Calculated properties

Within r²SCAN+D3(BJ), HfOI<sub>2</sub> (R3m, no. 160) (under an applied pressure of 1 GPa) is found to have a photon energy at which the absorption coefficient reaches 10 μm⁻¹ of 2.967 eV, a reflectivity at 589 nm of 24.18 %, an index of refraction at 589 nm of 2.929, an optical extinction coefficient at a wavelength of 589 nm of 0.124, an index of refraction at 193 nm of 2.101 and an optical extinction coefficient at a wavelength of 193 nm of 1.343.
TiSeS<sub>4</sub> (P2/m, no. 10) (ε<sub>biax</sub> = -1.2% in the (100) plane) was studied in TASK, where its photon energy at which the absorption coefficient reaches 10 μm⁻¹ equals 1.318 eV, its reflectivity at 589 nm equals 42.22 %, its index of refraction at 589 nm equals 2.581, its optical extinction coefficient at a wavelength of 589 nm equals 2.246, its index of refraction at 193 nm equals 1.098 and its optical extinction coefficient at a wavelength of 193 nm equals 2.340.
YScCu2Te4 (P2/m) was studied in WC, where its photon energy at which the absorption coefficient reaches 10 μm⁻¹ equals 1.190 eV, its reflectivity at 589 nm equals 37.80 %, its index of refraction at 589 nm equals 3.310, its optical extinction coefficient at a wavelength of 589 nm equals 1.646, its index of refraction at 193 nm equals 1.537 and its optical extinction coefficient at a wavelength of 193 nm equals 2.003.
Within HSE06, ThTlCuSe<sub>3</sub> (Cmcm, no. 63) is found to have a photon energy at which the absorption coefficient reaches 10 μm⁻¹ of 3.201 eV, a reflectivity at 589 nm of 24.39 %, an index of refraction at 589 nm of 2.951, an optical extinction coefficient at a wavelength of 589 nm of 0.000, an index of refraction at 193 nm of 1.863 and an optical extinction coefficient at a wavelength of 193 nm of 2.091.